crystal; symmetry; case; method; result
marcasite iron ditelluride; Pnnm; (001) surface plane, 9.6 Å film; DFT (PBEsol); magnetic moment 0.26 μB/atom
As1 Ga1 In1 Sb1; P3m1; (112̄0) surface plane, 8.6 Å film; DFT (PBEsol); electron affinity 3.90 eV
Mo1 S4 Ta1; P6̄m2; I substitutional on S (next to 3 Ta), 1 in 16; SCAN; density of states within about 0.4 eV of the Fermi level 0.233 states/eV per atom
Ga1 Rh1 Th1; P6̄2m; (101̄0) surface plane, 18.4 Å film; r2SCAN meta-GGA; work function 2.85 eV